{"formula": "HfTiZnGa", "sg": "I4̄m2", "case": "neutral Zn(Ti), 32-atom cell, μ_i = μ_i(pure element)", "xc": "HSE06", "remark": "doubtful: it includes the strain energy of another functional's geometry", "formation energy E_f [eV]": 0.5}
{"formula": "SiC₂N₄", "sg": "Pn3̄m", "case": "W(Si), 1 in every 8 substituted", "xc": "HSE06", "calculated max. energy gap near E_F [eV]": 2.018, "calculated E_LUMO − E_HOMO [eV]": 1.721, "total magnetic moment per cell [μB]": 2, "maximum atom-resolved spin moment [μB]": 0.609}
{"formula": "Fe3Ge", "sg": "Pm-3m", "xc": "LDA", "remark": "doubtful", "near-E_F spin polarization [%]": -54.10}
{"formula": "tin dioxide", "sg": "P1", "case": "N(O) (site 6 of 8), x_N = 6.25%", "xc": "HSE06@PBE", "calculated max. energy gap near E_F [eV]": 3.094, "calculated E_LUMO − E_HOMO [eV]": 3.094, "total magnetic moment per cell [μB]": 1, "measured": "undoped SnO2 (rutile, P42/mnm): band gap 3.6 eV (direct, low temperature)"}